Computed values

Task: estimate the HSE06 result for F on O's site in amorphous In-Ga oxide (In:Ga = 1:5) (at an O site originally bonded to Ga at 1.85 Å, Ga at 1.85 Å, Ga at 1.89 Å, Fermi level at the conduction band minimum, against ½F2 and ½O2) (remark: a learned potential made the glass; not checked against measurements; one site in one model).
Answer: formation energy (charge +1) 0.14 eV

Task: estimate the one-shot HSE06 on r2SCAN+rVV10 orbitals and geometries result for a freestanding (111)-oriented ZrO2 thin film 5 cation layers thick, cut from the ferroelectric orthorhombic Pca2_1 phase (polar along c, each face carrying 4 × 2 F in place of 4 O per 46 Å²) (remark: not checked against measurements; includes the effect of the field from its faces' net charge).
Answer: excess energy per surface area (mean of both faces, relative to the crystal and free HF and H2O at 0 K) -0.813 J/m², energy relative to the bulk monoclinic (P21/c) phase and free HF and H2O at 0 K -169.8 meV per cation and energy change from the bare film (per O replaced by 2 F, taking up HF and giving off H2O, negative if favorable) -1.470 eV

Q: What does B3LYP-D4/C-PCM with no outer waters give for aqueous [Co(O2)(H2O)5]⁺ (octahedral, quintet, ligand bound by 1 O; ligand, in any protonation state: peroxide) (remark: a ligand is largely a radical, so the oxidation state is only formal)?
A: The O-H bond length of the most positive H is 0.971 Å, the zero-point energy is 335.4 kJ/mol and the coordination number of Co is 6.

Task: estimate the HSE06 on r2SCAN geometries result for an O atom (bonded to 2 In, 1 Ga and 1 Zn; 3.45 Å from the defect) at an O vacancy (charge +2; the missing O was bonded to 2 In and 1 Zn; nearest metals In at 2.0 Å, In at 2.1 Å, Zn at 2.8 Å, Zn at 3.5 Å and Ga at 3.6 Å) in amorphous InGaZnO4 (remark: such values missed their lab check; a learned potential made the glass; includes a lasting rearrangement of the glass).
Answer: quadrupole coupling C_Q of ¹⁷O 3.15 MHz